- C14H10CoN8O2 (space group C2/m): r2SCAN+rVV10 shifted to the HSE06 gap lowest photon energy with direct absorption coefficient α_dir ≥ 1 μm⁻¹ 4.57 eV, theoretical absorption edge offset above Eg 0.72 eV, lowest photon energy with direct absorption coefficient α_dir ≥ 10 μm⁻¹ 4.63 eV, linear absorption coefficient (direct transitions, 589 nm) 0.00 per μm, photovoltaic efficiency limit of a 0.5 μm film from direct optical transitions 0.0 %